DFT results

At the BLYP+D3(BJ) level, a (100) film of KAuBr3 (about 11 Å thick (on the ordered crystal's own axes), with I for the outermost Br) shows an electron affinity χ of 4.7 eV.
In the lab, ZnSe (F-43m) shows an electron affinity of 3.9 eV. According to DFT-PBEsol, a ZnSe(11-20) slab in R3m, No. 160 (10.0 Å slab) has an electron affinity χ of 3.8 eV.